Q: What does PBEsol on r²SCAN+rVV10 geometries give for a free-standing (011) film of 8 cation layers cut from polar orthorhombic (Pca21) HfO2 (polar axis c, with 3 NH3 taken up on each face per 37 Å² cell) (remark: not checked against measurements)?
A: The energy of the parent bulk crystal relative to the bulk monoclinic (P21/c) phase is 60.0 meV per cation.